DFT results

hexagonal 2H-WSe2 (P63/mmc) with Se sites 1% occupied by P (3.2×10²⁰ dopants/cm³), non-SOC calculation, bulk layered phase, ordered array of charge-neutral dopants, undoped lattice constants from r2SCAN+rVV10 / LAK on r²SCAN+rVV10 geometries (remark: not checked against measurements) / VBM shift upon doping, with host-core alignment 0.067 eV / fraction of spectral weight preserved at the valence band edge 93 % / P share of the VB edge 2.9 % / change in CBM energy due to doping, with the host atom cores as reference 0.017 eV / spectral weight retained by the conduction band edge 99 % / fraction of the conduction band edge state on phosphorus 0.1 %
InGaZnO4 (R3m) with W on 6.25% of the Zn sites (7.7×10²⁰ cm⁻³), crystal with Ga and Zn in separate layers, periodic array of neutral dopants, at the undoped r2SCAN lattice, site symmetry 3m, no spin-orbit coupling / r2SCAN meta-GGA (remark: not checked against measurements) / VBM shift upon doping, with host-core alignment -0.083 eV / fraction of spectral weight preserved at the valence band edge 77 % / W share of the VB edge 0.2 % / VB edge exchange splitting (minority spin minus majority spin) 0.002 eV / change in CBM energy due to doping, with the host atom cores as reference -0.050 eV / spectral weight retained by the conduction band edge 99 %
heavily As-doped diamond (Fd-3m, doping concentration 1.4 × 10²¹ cm⁻³, 0.781% of C lattice sites), neutral dopants in a periodic supercell, undoped r2SCAN lattice parameters, without SOC / TASK on r²SCAN geometries (remark: not checked against measurements) / VBM shift upon doping, with host-core alignment -0.006 eV / fraction of spectral weight preserved at the valence band edge 99 % / As share of the VB edge 1.1 % / change in CBM energy due to doping, with the host atom cores as reference -0.130 eV / spectral weight retained by the conduction band edge 97 % / fraction of the conduction band edge state on arsenic 5.5 %
germanium-doped InAlP2 (P-4m2) containing 3.4×10²⁰ cm⁻³ of substitutional Ge_Al (3.12% of that sublattice), periodically doped ordered alloy, neutral impurities, r2SCAN cell parameters from before doping, excluding SOC / r2SCAN meta-GGA (remark: not checked against measurements) / VBM shift upon doping, with host-core alignment -0.007 eV / fraction of spectral weight preserved at the valence band edge 100 % / Ge share of the VB edge 0.2 % / VB edge exchange splitting (minority spin minus majority spin) 0.007 eV / change in CBM energy due to doping, with the host atom cores as reference -0.010 eV / spectral weight retained by the conduction band edge 100 %